Calculated properties

Q: What does transition-state theory on r²SCAN-D4//PBE0-D3(BJ) give for the gas-phase reaction BH2(NiPr2) → BH + HNiPr2 (remark: not checked against measurements; the saddle lies below the separated products; the program warned about an electronic state)?
A: The log10 of the high-pressure rate constant in s⁻¹ (200 °C) is -39.0, the log10 of the high-pressure rate constant in s⁻¹ (300 °C) is -29.0 and the log10 of the high-pressure rate constant in s⁻¹ (400 °C) is -21.9.

Task: estimate the transition-state theory on ωB97M(2)//PBE0-D3(BJ) result for the gas-phase reaction ZrCl3(StBu) → ZrCl3(SH) + Me2C=CH2 (remark: not checked against measurements).
Answer: log10 of the high-pressure rate constant in s⁻¹ (200 °C) -4.1, log10 of the high-pressure rate constant in s⁻¹ (300 °C) -0.9 and log10 of the high-pressure rate constant in s⁻¹ (400 °C) 1.4

Task: estimate the transition-state theory on ωB97M-V//PBE0-D3(BJ) result for the gas-phase reaction Ru(EtCp)Et(CO)2 → Ru(EtCp)H(CO)2 + C2H4 (remark: not checked against measurements).
Answer: log10 of the high-pressure rate constant in s⁻¹ (200 °C) -8.6, log10 of the high-pressure rate constant in s⁻¹ (300 °C) -4.7 and log10 of the high-pressure rate constant in s⁻¹ (400 °C) -2.0

Task: estimate the transition-state theory on ωB97M(2)//PBE0-D3(BJ) result for the gas-phase reaction RhHF2 → RhF + HF (remark: not checked against measurements).
Answer: log10 of the high-pressure rate constant in s⁻¹ (200 °C) 4.2, log10 of the high-pressure rate constant in s⁻¹ (300 °C) 5.9 and log10 of the high-pressure rate constant in s⁻¹ (400 °C) 7.0